Calculated properties

* YGeBi (Cmcm): r2SCAN+rVV10 Fermi-level DOS including spin-orbit effects 0.32 per eV per atom
* Y2Pt12Si7 (P-3): DFT (r2SCAN) Fermi-level DOS including spin-orbit effects 0.26 per eV per atom, cohesion energy calculated with SO coupling 5.80 eV atom⁻¹
* Ba2Pt4AgZn3 (P-4m2): DFT (r2SCAN) Fermi-level DOS including spin-orbit effects 0.22 per eV per atom
* Ag2Au8Si (Imm2): DFT (r2SCAN) Fermi-level DOS including spin-orbit effects 0.21 per eV per atom
* La3SnO3 (C2/m): DFT (r2SCAN) Fermi-level DOS including spin-orbit effects 0.14 per eV per atom
* YRuSn2 (Cmcm): DFT (r2SCAN) Fermi-level DOS including spin-orbit effects 0.38 per eV per atom
* Pd4GaBi5 (C2/m): DFT (r2SCAN) Fermi-level DOS including spin-orbit effects 0.36 per eV per atom
* La6IrS5 (C2/m): r2SCAN+rVV10 Fermi-level DOS including spin-orbit effects 0.60 per eV per atom, cohesion energy calculated with SO coupling 6.08 eV atom⁻¹